- NiAuPd3Ag (P-6m2): PBEsol+DMFT largest persistent d-electron local moment in the paramagnet 0.915 Bohr magnetons, largest unscreened (instantaneous) d-shell local moment 1.039 Bohr magnetons
- HfZr3Mo2Si4 (#38), (001) plane strained biaxially by +1%: PBEsol+DMFT largest persistent d-electron local moment in the paramagnet 0.088 Bohr magnetons, largest unscreened (instantaneous) d-shell local moment 1.744 Bohr magnetons, quasi-particle mass in units of the bare band mass 1.061
- Ba3HfMn2O9 (#156): PBEsol+DMFT largest persistent d-electron local moment in the paramagnet 2.968 Bohr magnetons, largest unscreened (instantaneous) d-shell local moment 3.171 Bohr magnetons
- MnPd (#123): PBEsol+DMFT (remark: not the ground state) largest persistent d-electron local moment in the paramagnet 3.935 Bohr magnetons, largest unscreened (instantaneous) d-shell local moment 4.021 Bohr magnetons
- MgMn3Se2Te2 (P3m1): PBEsol+DMFT largest persistent d-electron local moment in the paramagnet 4.840 Bohr magnetons, largest unscreened (instantaneous) d-shell local moment 4.857 Bohr magnetons
- Co3Au3Sn2 (Pm): PBEsol+DMFT largest persistent d-electron local moment in the paramagnet 0.679 Bohr magnetons, largest unscreened (instantaneous) d-shell local moment 1.513 Bohr magnetons, quasi-particle mass in units of the bare band mass 2.134
- Ti2RuNiBi2 (#122): PBEsol+DMFT largest persistent d-electron local moment in the paramagnet 0.025 Bohr magnetons, largest unscreened (instantaneous) d-shell local moment 1.614 Bohr magnetons
- Ti3Ag3Au (#65), (010) plane strained biaxially by -2.4%: PBEsol+DMFT largest persistent d-electron local moment in the paramagnet 0.577 Bohr magnetons, largest unscreened (instantaneous) d-shell local moment 1.753 Bohr magnetons, quasi-particle mass in units of the bare band mass 1.480
- MnCo3Al2 (P-3m1), +3% uniaxial strain along [0001], other dimensions held: PBEsol+DMFT largest persistent d-electron local moment in the paramagnet 3.271 Bohr magnetons, largest unscreened (instantaneous) d-shell local moment 3.486 Bohr magnetons
- Fe2CoAl2Ga2 (#69): PBEsol+DMFT largest persistent d-electron local moment in the paramagnet 0.296 Bohr magnetons, largest unscreened (instantaneous) d-shell local moment 1.686 Bohr magnetons, quasi-particle mass in units of the bare band mass 1.421
- Pb3Ni2S5 (#65): PBEsol+DMFT largest persistent d-electron local moment in the paramagnet 0.145 Bohr magnetons, largest unscreened (instantaneous) d-shell local moment 0.935 Bohr magnetons, quasi-particle mass in units of the bare band mass 1.262
- TiPt2Al5 (I4/mmm), -1.2% uniaxial strain along [100]: PBEsol+DMFT largest persistent d-electron local moment in the paramagnet 0.116 Bohr magnetons, largest unscreened (instantaneous) d-shell local moment 1.636 Bohr magnetons, quasi-particle mass in units of the bare band mass 1.075
- MnPt2Al (Cmmm): PBEsol+DMFT (remark: not the ground state) largest persistent d-electron local moment in the paramagnet 3.732 Bohr magnetons, largest unscreened (instantaneous) d-shell local moment 3.856 Bohr magnetons
- Co2Ga2Ge (#164): PBEsol+DMFT largest persistent d-electron local moment in the paramagnet 0.139 Bohr magnetons, largest unscreened (instantaneous) d-shell local moment 1.362 Bohr magnetons, quasi-particle mass in units of the bare band mass 1.341
- ScAgTiSe4 (#74), at the lattice parameters of ScAgZrSe4: PBEsol+DMFT largest persistent d-electron local moment in the paramagnet 0.027 Bohr magnetons, largest unscreened (instantaneous) d-shell local moment 1.430 Bohr magnetons
- Mn2TiS4 (#8), (001) plane strained biaxially by -0.8%: PBEsol+DMFT largest persistent d-electron local moment in the paramagnet 4.333 Bohr magnetons, largest unscreened (instantaneous) d-shell local moment 4.397 Bohr magnetons
- BaCaTaNbO6 (#216), at the lattice parameters of BaSrTaNbO6: PBEsol+DMFT largest persistent d-electron local moment in the paramagnet 0.359 Bohr magnetons, largest unscreened (instantaneous) d-shell local moment 1.575 Bohr magnetons, quasi-particle mass in units of the bare band mass 1.268
- Fe2PtCu8 (#12): PBEsol+DMFT largest persistent d-electron local moment in the paramagnet 2.385 Bohr magnetons, largest unscreened (instantaneous) d-shell local moment 2.632 Bohr magnetons
- HfFe4Al8 (#139), 10 GPa: PBEsol+DMFT largest persistent d-electron local moment in the paramagnet 0.778 Bohr magnetons, largest unscreened (instantaneous) d-shell local moment 1.793 Bohr magnetons, quasi-particle mass in units of the bare band mass 2.220
- Mn2Fe2Ni3 (#160), 15 GPa: PBEsol+DMFT largest persistent d-electron local moment in the paramagnet 1.072 Bohr magnetons, largest unscreened (instantaneous) d-shell local moment 2.265 Bohr magnetons, quasi-particle mass in units of the bare band mass 1.932
- MgRuCo2C (P4/mmm): PBEsol+DMFT largest persistent d-electron local moment in the paramagnet 0.544 Bohr magnetons, largest unscreened (instantaneous) d-shell local moment 1.489 Bohr magnetons, quasi-particle mass in units of the bare band mass 1.960
- HfTiN (P4/nmm): PBEsol+DMFT largest persistent d-electron local moment in the paramagnet 0.158 Bohr magnetons, largest unscreened (instantaneous) d-shell local moment 1.613 Bohr magnetons, quasi-particle mass in units of the bare band mass 1.182
- CoMn2Ni6 (#12): PBEsol+DMFT largest persistent d-electron local moment in the paramagnet 3.117 Bohr magnetons, largest unscreened (instantaneous) d-shell local moment 3.387 Bohr magnetons
- TiPtPb (#216), at the lattice parameters of HfPtPb: PBEsol+DMFT largest persistent d-electron local moment in the paramagnet 0.005 Bohr magnetons, largest unscreened (instantaneous) d-shell local moment 1.615 Bohr magnetons
- Nb2Co (#164), at the lattice parameters of Nb2Ru: PBEsol+DMFT largest persistent d-electron local moment in the paramagnet 0.880 Bohr magnetons, largest unscreened (instantaneous) d-shell local moment 1.765 Bohr magnetons, quasi-particle mass in units of the bare band mass 2.254
- HfTi2C2 (#156): PBEsol+DMFT largest persistent d-electron local moment in the paramagnet 0.068 Bohr magnetons, largest unscreened (instantaneous) d-shell local moment 1.550 Bohr magnetons, quasi-particle mass in units of the bare band mass 1.093
- CrInTe4 (P2/m), -4.5% uniaxial strain along [010], other dimensions held: PBEsol+DMFT largest persistent d-electron local moment in the paramagnet 2.894 Bohr magnetons, largest unscreened (instantaneous) d-shell local moment 3.205 Bohr magnetons
- 1T-PdTe2, (10-10) plane strained biaxially by +3%: PBEsol+DMFT largest persistent d-electron local moment in the paramagnet 0.032 Bohr magnetons, largest unscreened (instantaneous) d-shell local moment 0.824 Bohr magnetons, quasi-particle mass in units of the bare band mass 1.019
- Mo2FeGaN (#123): PBEsol+DMFT largest persistent d-electron local moment in the paramagnet 1.434 Bohr magnetons, largest unscreened (instantaneous) d-shell local moment 2.077 Bohr magnetons
- HfCrIr2 (#10): PBEsol+DMFT largest persistent d-electron local moment in the paramagnet 0.587 Bohr magnetons, largest unscreened (instantaneous) d-shell local moment 2.095 Bohr magnetons, quasi-particle mass in units of the bare band mass 1.387
- TiAg (Fd-3m): PBEsol+DMFT largest persistent d-electron local moment in the paramagnet 0.658 Bohr magnetons, largest unscreened (instantaneous) d-shell local moment 1.802 Bohr magnetons, quasi-particle mass in units of the bare band mass 1.482
- Hf4ZrTi3O4 (Cm), -1.6% biaxial strain in the (010) plane: PBEsol+DMFT largest persistent d-electron local moment in the paramagnet 0.091 Bohr magnetons, largest unscreened (instantaneous) d-shell local moment 1.548 Bohr magnetons, quasi-particle mass in units of the bare band mass 1.109